Compound  Symmetry  System  Functional  Result
tetragonal VTaO4  I4_1md, #109  neutral Ta vacancy defect, cell size N_atoms = 36  r2SCAN meta-GGA  calculated maximum bandgap in the neighbourhood of the Fermi energy 0.932 eV; calculated E_LUMO − E_HOMO 0.334 eV
SnPt3S8  -  neutral Sn antisite on the Pt site (site 1 of 2) in a sheet, cell size N_atoms = 36  HSE06 hybrid DFT  calculated maximum bandgap in the neighbourhood of the Fermi energy 2.477 eV; calculated E_LUMO − E_HOMO 2.477 eV
ZrNb3O6  R-3  -  DFT-LDA  calculated maximum bandgap in the neighbourhood of the Fermi energy 0.879 eV; calculated E_LUMO − E_HOMO 0.879 eV
Cs3RbCu2P2  Pm  Si substituting for P (10-fold site), 1 in 8  HSE06 hybrid DFT  calculated maximum bandgap in the neighbourhood of the Fermi energy 0.912 eV; calculated E_LUMO − E_HOMO 0.912 eV; cell spin magnetic moment 1 Bohr magnetons; maximum site-projected spin moment 0.207 Bohr magnetons